monoclinic ordered Ge$_{0.5}$Sn$_{0.5}$SSe [Cm, #8], on the lattice of TiSnS2Se2 by r²SCAN-L -> calculated band gap 0.53 eV